When the (11-20) surface of In3AlAs4 (space group P3m1) (8.4 Å film) is calculated with DFT-LDA, the valence band maximum below the vacuum level is 5.30 eV.
We ran GGA-PBEsol on a neutral Ge-on-Cu antisite defect (5-fold site) in Ca<sub>2</sub>Cu<sub>3</sub>ZnGe<sub>4</sub> (space group P-4m2) (30-atom supercell, referenced to the pure elements) and found that its formation enthalpy is 0.47 eV.
When a Mn atom occupying a Ni lattice site in SrNiCuZn (space group R3m) (1 out of 8) is calculated with MACE-MPA-0 (machine-learned potential), the substitution energy is 1.07 eV.
We ran GGA-PBEsol on corundum-type V2O3 (space group R-3c) and found that its magnetic moment is 0.44 μB per atom.
We ran HSE06 hybrid DFT on a Bi atom occupying a Pb lattice site in Sr<sub>2</sub>CaPbSe<sub>4</sub> (space group P2/m) (1 out of 4) (remark: doubtful: it includes the strain energy of another functional's geometry) and found that its substitution energy is 2.08 eV.
We ran DFT-LDA on a Ga atom occupying an In lattice site (site 1 of 2) in In<sub>4</sub>BSb<sub>5</sub> (space group Cm) (1 out of 12) (remark: doubtful: it includes the strain energy of another functional's geometry) and found that its substitution energy is -0.09 eV.
When the (001) face of Ti<sub>2</sub>W<sub>2</sub>C<sub>3</sub> (space group C2/m) (15.4 Å thick) is calculated with r2SCAN meta-GGA, the density of states within about 0.2 eV of the Fermi energy is 0.405 states/eV per atom.
We ran r2SCAN meta-GGA on Ca<sub>3</sub>ScAu<sub>4</sub> (space group P4/mmm) (remark: doubtful: the k-mesh, or the interpolation on it, may be too coarse) and found that its lattice parameter a is 3.535 Å and its c is 14.30 Å.
When a Ge atom occupying a Si lattice site in Co<sub>2</sub>FeSi (space group Fm-3m) (1 out of 8) is calculated with r2SCAN meta-GGA, the density of states within about 0.4 eV of the Fermi energy is 0.305 states/eV per atom, the spin polarization near E<sub>F</sub> is -8.45 %, the total magnetic moment per cell is 47.82 Bohr magnetons and the maximum atom-resolved spin moment is 3.135 Bohr magnetons.
When a Ga atom occupying an In lattice site in β-InSe (space group P6<sub>3</sub>/mmc) (1 out of 16) is calculated with LAK (remark: doubtful: it includes the strain energy of another functional's geometry), the substitution energy is 0.21 eV.
We ran r2SCAN meta-GGA on In8Al2AsPSb8 (space group C222) and found that its cell volume per atom is 32.3 Å^3/atom.
When an atomically thin sheet of FeNiSe<sub>4</sub> (space group C2/m) (layer count 1) is calculated with r2SCAN meta-GGA, the magnetic moment is 0.30 μB per atom.